Calculated properties

[rev-vdW-DF2] bare Nb(110) surface, ordered monolayer of the thiol C18H38S (R-SH → RS* + ½ H2, R = octadecyl), packing density 3.72 molecules/nm², 2 per supercell (remark: this kind of calculation missed its lab check; such tilts were far too large): mean polar angle of the tail axes w.r.t. the surface normal = 47.5 deg
[r²SCAN+rVV10] Pca2₁ ZrO2 with 6.25% La on cation sites, compensated by vacancies on 1.56% of O sites, (001) film, +1% biaxial strain, Zr30La2O63 SQS cell, homogeneous polarization switching via Pbcm with O crossing the cation planes: mean anion displacement relative to the cations = 0.724 Å, average effective charge carried by an anion during switching = -2.05 e
[optB88-vdW//rev-vdW-DF2] reaction Ni(iPr-amd)2(g) + 2 SiH4(g) → NiSi2(s) + 2 CH3CH(CH3)NCHCH3(g) + 2 CH3CN(g) + C2H4(g) + 5 H2(g), iPr-amd: N,N'-diisopropylacetamidinate (remark: this method missed its lab check, putting depositions too far uphill): reaction energy from total electronic energies = 2.07 eV, reaction free energy ΔG(T = 200 °C, p_i = 1 bar for each gas) = -3.58 eV, reaction free energy ΔG(T = 300 °C, p_i = 1 bar for each gas) = -4.61 eV, reaction free energy ΔG(T = 400 °C, p_i = 1 bar for each gas) = -5.63 eV
[r²SCAN on HSE06 geometries] wurtzite AlN, gallium replacing aluminum complexed with the nitrogen vacancy, charge -2, spin 1/2, about Cs symmetry, nucleus: Al with 4 N at 1.88 to 1.91 Å, 3.32 Å from the atom with the most spin, mean of 2 alike: ²⁷Al C_Q = -2.99 MHz, net unpaired spin inside the atomic Voronoi polyhedron = 0.006 electrons
[r²SCAN] Ir (Fm-3m, no. 225), brittle cleavage on a (111) plane containing an interstitial helium layer, 3.91 He atoms/nm² (1 per 4 primitive surface cells), charge-neutral supercell, cleaved between atomic layers 2.22 Å apart: rigid decohesion energy at an opening of 0.25 Å = 0.306 J m⁻², rigid decohesion energy at an opening of 0.45 Å = 0.736 J m⁻², rigid decohesion energy at an opening of 0.65 Å = 1.167 J m⁻², rigid decohesion energy at an opening of 0.9 Å = 1.626 J m⁻², rigid decohesion energy at an opening of 1.4 Å = 2.240 J m⁻², rigid decohesion energy at an opening of 2.2 Å = 2.679 J m⁻²
[binary-encounter-Bethe (BEB) theory on G0W0 levels//ωB97X-D3(BJ)] gaseous SnCl3(NSi2H6), name: trichloro(disilylamido)tin (remark: this method missed its lab check): maximum total ionisation cross section by electron impact = 23.7 Å²
[DLPNO-CCSD(T)/CBS//B3LYP-D4 plus ωB97M-V/SMD solvation] formation of HCl and SiF(OH)(SiH3)2 from SiHF(SiH3)2 and HOCl in aqueous solution, in pure water, 1 M undissociated molecules, continuum solvation only (remark: checked against only a few measurements): reaction Gibbs energy Δ_rG at 25 °C = -352.9 kJ mol⁻¹
[HSE] 4H-SiC (P63mc, no. 186), beryllium replacing silicon complexed with phosphorus replacing silicon, 4H polytype, charge 0, spin 1/2, on the hexagonal site of Si and the quasi-cubic site of Si, about C1 symmetry, nucleus: C with 1 Be at 1.81 Å and 3 Si at 1.84 to 1.86 Å, 3.2 Å from the atom with the most spin: ¹³C isotropic hyperfine parameter a_iso = 11.0 MHz, dipolar ¹³C hyperfine coupling constant T (A∥ = a_iso + 2T) = 6.06 MHz, net unpaired spin inside the atomic Voronoi polyhedron = 0.053 electrons, s contribution to the site's PAW-sphere spin magnetisation = 0.003 electrons, p-projected spin magnetization within the atom's PAW sphere = 0.032 electrons
[r²SCAN] amorphous In-Zn-O with In:Zn = 5:1, O atom (bonded to 3 In; 3.08 Å from the defect) at an O vacancy with one H 2.1 Å away (charge -1; as H on metal; the missing O was bonded to 3 In; the metals nearest to the vacant site are In at 1.7 Å, In at 1.8 Å, In at 2.2 Å, In at 3.6 Å and In at 3.9 Å) (remark: not checked against measurements; a learned potential made the glass; the structure isn't a minimum in HSE06; metals trap two of the electrons, and in HSE06 such forms are almost never as stable as charge +1; without the cell's charged background, about 0.2 eV higher per unit of positive charge; with the core hole its sign may differ): O 1s binding energy shift without final-state effects, relative to the O average in the defect-free film = -0.22 eV, O 1s binding energy shift without final-state effects, relative to the same atom in the absence of the defect = 0.27 eV
[r²SCAN+rVV10] Si(110), with one H on each top Si atom, etch step (*Si)(*SiH)Si(OH)2 + HF(g) → (*SiH)SiF(OH)2 + *SiH (HF breaking the Si-Si back bond; once the site has reacted with 1 H2O), 1.25 nm² cell (remark: its k-points omit Γ, so the gap may be too wide): E_HOMO − E_vac of the slab before reaction = -5.18 eV, vacuum-aligned LUMO level of the starting slab = -3.14 eV
[r²SCAN] zincblende GaP, rhenium replacing gallium, total spin moment of 1 μB in the +1 charge state and 0 μB in the 0 charge state (remark: from an extrapolated curve; such barriers missed their lab check, and real ones can be far lower): classical barrier to hole trapping by the defect in charge state 0, from configuration-coordinate curves = 0.03 eV
[rev-vdW-DF2] bond cleavage in MoOCl4* forming MoOCl3* + Cl* on Si-terminated tetragonal MoSi2(112) after preadsorption of 6.5 Cl atoms nm⁻², surface cell area 1.24 nm² (remark: this method missed its lab check on clean surfaces' barriers; the saddle has no imaginary mode on a rigid slab; the surface itself rearranges; the layer rearranges into a higher form than its reference, and a lower one may exist; may include a further rebuilding of the surface; any barrier to entering the layer is left out): transition-state energy relative to the gas-phase reactant = -0.48 eV
[r²SCAN] β-Si3N4 (P63/m, no. 176), aluminum replacing silicon complexed with carbon replacing silicon, total spin moment of 1 μB in the -2 charge state and 0 μB in the -3 charge state (remark: the pair isn't bound at some charges): mass-weighted structural difference ΔQ = (Σ m_i ΔR_i²)^½ between charge states -2 and -3 = 2.43 amu^½ Å, largest atomic displacement between the -2 and -3 charge states = 0.42 Å
[r²SCAN molecular dynamics] clean RuO2(110) surface, recoil ejection of O from the surface, single trajectory, topmost O bonded to 2 Ru atoms of the slab and given 6.021 eV of kinetic energy along the outward normal, 1.18 nm² supercell, T = 0 K: net upward shift of the oxygen atom 6.6 fs into the trajectory = 0.53 Å, net upward shift of the oxygen atom 14.87 fs into the trajectory = 1.06 Å, net upward shift of the oxygen atom 26.24 fs into the trajectory = 1.58 Å, net upward shift of the oxygen atom 39.36 fs into the trajectory = 2.02 Å, net upward shift of the oxygen atom 60.36 fs into the trajectory = 2.55 Å
[LDA on r²SCAN+rVV10 geometries] a shorted capacitor of polar (Pca21) Hf0.5Zr0.5O2 (001) between V-ended VN(111) electrodes, 8 cation planes thick, ordered alloy, rock-salt VN strained to fit the film, abrupt single-domain model, polarization counted from cubic fluorite (remark: not checked against measurements): out-of-plane electric field in the film (negative when opposite to the polarization) = 2.7 MV/cm
[DD-PBE0 on HSE06 geometries] monoclinic ZrO2 (P21/c), Nb on Zr's site next to a vacancy of O, charge -1, spin 1, on the O site with 4 Zr at a mean 2.21 Å, about C1 symmetry, nucleus: O with 3 Zr at 2.14 to 2.23 Å and 1 Nb at 2.25 Å, 2.25 Å from the atom with the most spin: isotropic part of the ¹⁷O hyperfine tensor = 1.37 MHz, anisotropic ¹⁷O hyperfine coupling constant b (A∥ = a + 2b) = 1.34 MHz, eQV_zz/h at the ¹⁷O nucleus = -1.17 MHz, net unpaired spin inside the atomic Voronoi polyhedron = 0.061 electrons
[r²SCAN+rVV10] clean Al(111) surface, surface Al atom (bonded to 6 Al, and to B of the adsorbate; 0.3 Å above the adsorbate-free surface's top heavy atom) beside the adsorbed product of the step B2H6 → H* + B2H5* (B2H6 dissociates at its B-H bond), θ = 0.91 nm⁻² (remark: the product may have lower forms): minimum bond distance r_min(Al–Al) = 2.80 Å, length of the longest aluminum–aluminum bond = 3.01 Å, distance from surface Al to the bonded B atom of the adsorbate = 2.17 Å
[r²SCAN on r²SCAN+rVV10 geometries] clean Rh(111) surface, C atom (bonded to H, 2 C and Co, and to Rh of the surface) of intact adsorbed CoCp2, θ = 1.01 nm⁻² (remark: partly dissociated, with a bond stretched by over 18%; includes a rearrangement of the slab): Bader effective charge of carbon in the ground state = -0.11 e, QTAIM charge of C in the presence of the core hole, including the hole's charge = -1.06 e, adsorbate's uptake of Bader electrons in response to core ionisation (overstates the charge transfer) = 0.95
[PBEsol on HSE06 geometries] zircon-type ZrSiO4, lanthanum replacing zirconium complexed with the oxygen vacancy, charge -2, spin 1/2, about Cs symmetry, nucleus: O with 1 Si at 1.60 Å, 1 Zr at 2.15 Å and 1 La at 2.39 Å, 2.15 Å from the atom with the most spin: isotropic part of the ¹⁷O hyperfine tensor = 5.88 MHz, anisotropic ¹⁷O hyperfine coupling constant b (A∥ = a + 2b) = -1.16 MHz, eQV_zz/h at the ¹⁷O nucleus = -3.25 MHz, net unpaired spin inside the atomic Voronoi polyhedron = 0.041 electrons
[r²SCAN] cubic Sc2O3 (Ia-3, no. 206), fluorine replacing oxygen complexed with interstitial hydrogen, charge -1, C1 symmetry, local vibrational mode: the 3rd highest of 3: fraction of the mode's kinetic energy localized on the defect's H atom = 0.87, fractional contribution to the kinetic energy of the mode from one oxygen atom located 2.31 Å from the defect hydrogen = 0.02, fractional contribution to the kinetic energy of the mode from one oxygen atom located 2.45 Å from the defect hydrogen = 0.02, vibration angle of the defect's H atom from a ⟨111⟩ direction = 7 deg
[HSE06 on r²SCAN geometries] amorphous oxide with a metal composition of In:Ga:Zn = 1:4:1, O atom (bonded to 1 In and 2 Ga; 3.31 Å from the defect) at an O vacancy (charge +2; the missing O was bonded to 1 Ga and 2 Zn; nearest metals Ga at 2.2 Å, Zn at 2.4 Å, Zn at 2.6 Å, Ga at 3.2 Å and Ga at 3.5 Å) (remark: such values missed their lab check; a learned potential made the glass; includes a lasting rearrangement of the glass): ¹⁷O quadrupole coupling constant (C_Q) = 6.13 MHz
[rev-vdW-DF2] bilayer AlTe (GaSe type), antiparallel, AbbA CbbC, site letters run upward through the stack, cations lowercase and anions uppercase (remark: not checked against measurements): E_VBM − E_vac (top side) = -5.204 eV, conduction band minimum relative to the top vacuum level = -3.788 eV
[transition-state theory with Eckart tunneling on ωB97M-V//ωB97X-D3(BJ)] the gas-phase oxidative addition Rh(Me-amd)(CO)2 + HBr → RhH(Me-amd)Br(CO)2, Me-amd: N,N'-dimethylacetamidinate (remark: this method missed its lab check on rates; may be far slower at low pressure): base-10 logarithm of the high-pressure-limit probability of reaction per collision at 100 °C = -10.0, base-10 logarithm of the high-pressure-limit probability of reaction per collision at 200 °C = -8.8, base-10 logarithm of the high-pressure-limit probability of reaction per collision at 300 °C = -8.0, base-10 logarithm of the high-pressure-limit probability of reaction per collision at 400 °C = -7.4
[optB88-vdW//rev-vdW-DF2] Ni(CH2CHCH2)2* → Ni(CH2CHCH2)* + CH2CHCH2* step on a mixed Ni/Si-terminated NiSi(111) slab carrying 1.7 co-adsorbed CH2CHCH2 per nm² beforehand, surface cell area 1.16 nm² (remark: the same calculation in rev-vdW-DF2 missed its lab check on clean surfaces' barriers; the layer rearranges into a higher form than its reference, and a lower one may exist; it binds differently on the clean surface): ΔE_a,app (covered − clean), with gas-phase reference states = 0.55 eV
[PBEsol on rescaled r²SCAN geometries] Ni2Al3 (P-3m1, no. 164), freestanding 1.8 nm thick membrane with (10-10) surface orientation, made, 16 atomic layers, symmetric Al termination (remark: this method missed its lab check on elements' work functions): WF = 4.01 eV
[r²SCAN+rVV10] unsupported 6-cation-layer Hf0.5Zr0.5O2 (001) slab cleaved from the antipolar Pbca phase, 10.0 × 5.2 × 5.1 Å indexing cell, Hf,Zr alternating planes, bare, 2 Gd_Hf with 1 V_O per 53 Å² cell, dopants in the sub-surface cation layer (remark: not checked against measurements; includes a lasting rearrangement of the host): solution energy E_sol referenced to C-type Gd2O3 and monoclinic HfO2 = -0.313 eV per Gd, dopant-induced shift in the vacuum-level step ΔE_vac (dopant side minus far side) = 1.12 eV
[r²SCAN+rVV10] a-Al2SiO5, reaction Si-O + HCl → Si-Cl + H-O of one molecule with one Si-O bond, at one 1.57 Å bond between the attacked Si (bonded to 4 O) and the leaving O (bonded to 1 Si and 1 Al, bond angle 134°), selected for its low transition state (remark: this method missed its lab check on reaction energies; a learned potential made the glass; other bonds change too; the search is unsure in glasses with a metal; the attacked bond doesn't fully break; includes a lasting rearrangement of the glass): ΔE_rxn (vs. free molecule + empty glass, negative = favourable) = 0.20 eV
[harmonic transition-state theory on optB88-vdW//rev-vdW-DF2] reaction Pt(CH3)3(Cp)* + O* → Pt(CH2)(CH3)2(Cp)* + OH* on Pt(111) (remark: the same calculation in rev-vdW-DF2 missed its lab check on barriers): log10 of the site-normalized forward rate constant in s⁻¹ at unit coverages, 200 °C = 0.3, log10 of the site-normalized forward rate constant in s⁻¹ at unit coverages, 300 °C = 2.4, log10 of the site-normalized forward rate constant in s⁻¹ at unit coverages, 400 °C = 3.9
[HSE] B1 PbS, hafnium replacing lead, chemical potentials referenced to the elemental phases (remark: a hybrid suits this metal reservoir poorly; not checked against measurements): formation energy (E_F = E_g/2) = -3.22 eV, q minimizing the formation energy E_f(q) at E_F = E_g/2 above the VBM = 2 e, E_form at the VBM (q = +2) = -4.02 eV
[HSE] Mg3CdTe4 (P-43m), Ru on Cd's site, an ordered alloy: closest ruthenium–tellurium distance, charge state +2 = 2.54 Å, Ru dopant offset from the lattice site at q = +2 = 0.01 Å, closest ruthenium–tellurium distance, charge state -1 = 2.74 Å, Ru dopant offset from the lattice site at q = -1 = 0.01 Å
[HSE] O interstitial near the interfaces of ZrO2 on SiO2 on Si(001), within the amorphous SiO2 layer, 0.9 Å from its boundary with the upper (001) face of Si (interface 1), q = +1: bound to 2 Si, q = -2: bound to 2 Si (remark: one site in one model; its rebonding leaves an atom further out short of a bond; the defect moves or rebonds away from this site; not converged with the cell's size; this method missed its lab check): U_eff (q = 0) = 0.70 eV
[transition-state theory with Eckart tunneling on ωB97M-V//ωB97X-D3(BJ)] protonolysis reaction AlF2I(g) + HI(g) → AlFI2(g) + HF(g) (remark: this method missed its lab check on rates): log₁₀ of the second-order rate constant (cm³ molecule⁻¹ s⁻¹) in the infinite-pressure limit at 100 °C = -14.9, log₁₀ of the second-order rate constant (cm³ molecule⁻¹ s⁻¹) in the infinite-pressure limit at 200 °C = -14.0, log₁₀ of the second-order rate constant (cm³ molecule⁻¹ s⁻¹) in the infinite-pressure limit at 300 °C = -13.7, log₁₀ of the second-order rate constant (cm³ molecule⁻¹ s⁻¹) in the infinite-pressure limit at 400 °C = -13.5